transition-state theory on ωB97M-V//r2SCAN+rVV10 predicts that the reaction [C6H4N3]* + Mo(CO)6 → [C6H4N3]Mo(CO)5* + CO at a full inhibitor layer of benzotriazole (bound by benzotriazole + OH* → C6H4N3* + H2O; 2.1 per nm²), less one molecule per cell, on amorphous SiO2 with 4.1 OH/nm² (lateral cell area 1.45 nm², under 10 Pa of gas) (remark: not checked against measurements; from a constrained structure, not a true saddle; one patch of a glass that a learned potential made; the reference layer relaxed to a lower form; the slab has a lower form; with estimated vibrations) has a common logarithm of the forward reaction rate coefficient (per second, from the adsorbed state) at 250 °C of -1.5.
transition-state theory on optB88-vdW//r2SCAN+rVV10 predicts that the reaction [C2H5S]* + HfCp(NMe2)3 → NMe2* + [C2H5S]Hf(C5H5)(NMe2)2 (HfCp(NMe2)3 = (cyclopentadienyl)tris(dimethylamido)hafnium) at a full inhibitor layer of ethanethiol (bound by EtSH → C2H5S* + ½ H2; 6.3 per nm²) on pristine Ru(0001) (lateral cell area 1.57 nm², under 10 Pa of gas) (remark: not checked against measurements; a structure isn't fully relaxed; an inhibitor lifts off the surface, over an unknown barrier; from a constrained structure, not a true saddle; with estimated vibrations) has a common logarithm of the forward reaction rate coefficient (per second, from the adsorbed state) at 250 °C of -39.9.
transition-state theory on optB88-vdW//r2SCAN+rVV10 gives the reaction O-H* + Ru(tmm)(CO)3 → O-Ru(CO)3(tmm·H)* (Ru(tmm)(CO)3 = tricarbonyl(trimethylenemethane)ruthenium) at a full inhibitor layer of acetic acid (bound by AcOH + OH* → C2H3O2* + H2O; 5.4 per nm²), less one molecule per cell, on amorphous Al2O3 with 7.2 OH/nm² (lateral cell area 1.11 nm², under 10 Pa of gas) (remark: not checked against measurements; one patch of a glass that a learned potential made; the reference layer relaxed to a lower form; the slab has a lower form; with estimated vibrations) a common logarithm of the forward reaction rate coefficient (per second, from the adsorbed state) at 250 °C of -4.6.
transition-state theory on rev-vdW-DF2//r2SCAN+rVV10 predicts that the reaction N-H* + Mo(C6H6)2 → N-Mo(C6H6)(C6H6·H)* on β-Si3N4(0001) with 6.0 OH/nm² and 6.0 NH/nm² (lateral cell area 1.50 nm², under 10 Pa of gas) (remark: this method missed its lab check on sticking probabilities; a higher saddle may lie on the way; a lower path may exist; from a constrained structure, not a true saddle; its electronic state is in doubt; the path was followed in a higher electronic state; the saddle may be that of another motion; the slab has a lower form; with estimated vibrations) has a common logarithm of the forward reaction rate coefficient (per second, from the adsorbed state) at 250 °C of -15.8.
transition-state theory on HSE06-D3(BJ)//r2SCAN+rVV10 gives the reaction O-H* + Hf(NEtMe)4 → O-Hf(NEtMe)3* + HNEtMe (Hf(NEtMe)4 = tetrakis(ethylmethylamido)hafnium) at a full inhibitor layer of butylphosphonic acid (bound by BuPO3H2 + OH* → PC4H10O3* + H2O; 3.3 per nm²), less one molecule per cell, on amorphous HfO2 with 6.7 OH/nm² (lateral cell area 1.19 nm², under 10 Pa of gas) (remark: not checked against measurements; one patch of a glass that a learned potential made; with estimated vibrations) a common logarithm of the forward reaction rate coefficient (per second, from the adsorbed state) at 250 °C of 3.6.
transition-state theory on rev-vdW-DF2//r2SCAN+rVV10 predicts that the reaction Ru(tmm)(CO)3 → C7H5O3Ru* + H* (by C-H scission; Ru(tmm)(CO)3 = tricarbonyl(trimethylenemethane)ruthenium) at a full inhibitor layer of acetylacetone (enol) (bound by Hacac → C5H7O2* + ½ H2; 2.7 per nm²) on pristine W(110) (lateral cell area 1.48 nm², under 10 Pa of gas) (remark: not checked against measurements; from a constrained structure, not a true saddle; the top may be a constrained point on the way into the layer; with estimated vibrations) has a common logarithm of the forward reaction rate coefficient (per second, from the adsorbed state) at 250 °C of -14.9.
transition-state theory on rev-vdW-DF2//r2SCAN+rVV10 predicts that the reaction NMe3 → C3H8N* + H* (by C-H scission, with the H going to the surface's N; NMe3 = trimethylamine) on bare TiN(100) (1.16 nm² cell, gas at 10 Pa) (remark: this method missed its lab check on sticking probabilities; with estimated vibrations) has a common logarithm of the forward reaction rate coefficient (per second, from the adsorbed state) at 250 °C of -0.1.